DFT results

compound, case, functional, remark, reaction energy of the ligand's uptake [eV]
GaN(0001) with 75 % F coverage relative to top-layer Ga, "reaction Ga* + F* + SiI4(g) → GaI* + SiFI3(g) at a top Ga atom (originally bonded to 3 N and 3 F), 1.40 nm² cell", r²SCAN+rVV10, not checked against measurements; the polar slab has an unscreened field, -1.44
(1̄11) face of β-ZrF₄, "reaction Zr(Me2amd)* + F* + H(Me2amd)(g) → Zr(Me2amd)2* + HF(g) (Me2amd = N,N'-dimethylacetamidinate) at a top Zr atom (originally bonded to 6 F), 1.80 nm² cell", RPBE//r²SCAN+rVV10, not checked against measurements, 2.04
β-ZrF₄(100) bearing one additional ZrF₄ unit, "reaction Zr(CH3CN)* + CH3CN(g) → Zr(CH3CN)2* at the added Zr atom (originally bonded to 6 F), 1.54 nm² cell", ωB97M-V//r²SCAN+rVV10, not checked against measurements, -1.29
fluorinated (1̄11)-oriented slab of monoclinic HfO₂ with 18.3 × 10¹⁴ fluorine atoms per cm², "reaction Hf(NMe2)* + F* + HNMe2(g) → Hf(NMe2)2* + HF(g) at a top Hf atom (originally bonded to 6 F; already out on the surface, 6.3 Å from its lattice site), in a rebuilt form of the surface, 1.31 nm² cell", r²SCAN+rVV10, "not checked against measurements; includes a rearrangement of the surface; the surface has many rebuilt forms, and lower ones may exist; the surface is metastable, as it has a lower form", 1.00
fluorinated α-Al₂O₃(0001) with 10.2 F/nm², "reaction Al* + F* + Hdmae(g) → Al(dmae)* + HF(g) (dmae = 2-dimethylaminoethoxide) at a top Al atom (originally bonded to 3 F and 3 O), in a rebuilt form of the surface, 1.37 nm² cell", RPBE//r²SCAN+rVV10, "not checked against measurements; the surface has many rebuilt forms, and lower ones may exist", -1.13
α-AlF3(01-12) at its sixfold site, "reaction Al* + PEt3(g) → Al(PEt3)* at a top Al atom (originally bonded to 6 F), 1.92 nm² cell", rev-vdW-DF2//r²SCAN+rVV10, not checked against measurements; a state may be metastable, -1.72